First-principles data

r2SCAN gives HgPu(PO4)2 (space group C2/m) an abs(m_spin) on Pu (SOC) of 3.36 μ_B and a total spin magnetization with SOC of 3.83 μB per formula unit.
r2SCAN+rVV10 predicts that trigonal CsRbNaSb (space group P3̄m1) has an energy offset between the first and second valence bands of 0.00 eV.
r2SCAN predicts that Ca4CrN4 (space group Pnma) has a volume of 16.5 Å³/atom.
HSE06 gives tetragonal NaLiGa₂Se₄ (space group I4̄) a calculated Eg of 3.07 eV.
r2SCAN gives tetragonal NdRu₂Si₂ (space group I4/mmm) a reflectivity for light of wavelength 450 nm of 37 %, a reflectivity for light of wavelength 550 nm of 48 %, a reflectivity for light of wavelength 633 nm of 48 % and a reflectivity for light of wavelength 650 nm of 47 %.
r2SCAN+rVV10 gives Rb2MgU2Te6 (space group C2/m) an average volume of rubidium atoms by Bader partitioning of 30.6 Å³, an average volume of magnesium atoms by Bader partitioning of 7.2 Å³, an average volume of uranium atoms by Bader partitioning of 22.8 Å³ and an average volume of tellurium atoms by Bader partitioning of 49.7 Å³.
r2SCAN predicts that triclinic CoFeTi₄S₈ (space group P1̄) has an electric field gradient Vzz at Co of 2.31 ×10²¹ V/m², a η of the EFG at Co of 0.80, a magnitude of the Co quadrupole coupling constant of 23.4 MHz, a highest ν_NQR(Co) of 4.68 MHz, an electric field gradient Vzz at Fe of 11.4 ×10²¹ V/m² and a η of the EFG at Fe of 0.56.
HSE06 predicts that triclinic Sc₂Se₃ (space group P1̄) has a calculated direct band gap of 2.31 eV, a calculated Eg (with SOC) of 1.50 eV and a calculated Eg^dir (with SOC) of 2.16 eV. In the lab, Sc2Se3 (Fddd) shows a band gap of 2.13 eV.
r2SCAN predicts that tetragonal V₂WMn (space group P4/mmm) has a reflectivity for light of wavelength 450 nm of 57 %, a reflectivity for light of wavelength 550 nm of 56 %, a reflectivity for light of wavelength 633 nm of 60 % and a reflectivity for light of wavelength 650 nm of 60 %.
HSE06 predicts that trigonal Cs₃BaSr₂Cl₉ (space group P3̄m1) has a calculated Eg of 6.22 eV.
r2SCAN+rVV10 gives triclinic C₉H₂₀Cl₂O₄Ti (space group P1̄) a Ti 3d orbital occupancy per atom of 2.1, a VBM-referenced center of mass of the occupied Ti 3d partial DOS of -2.83 eV, a H 1s orbital occupancy per atom of 0.7, a VBM-referenced center of mass of the occupied H 1s partial DOS of -4.62 eV, a C 2p orbital occupancy per atom of 3.0 and a VBM-referenced center of mass of the occupied C 2p partial DOS of -4.23 eV.
r2SCAN gives rhombohedral Zr₂WCo₃ (space group R3̄m) an average volume of zirconium atoms by Bader partitioning of 14.0 Å³, an average volume of tungsten atoms by Bader partitioning of 18.8 Å³ and an average volume of cobalt atoms by Bader partitioning of 14.6 Å³.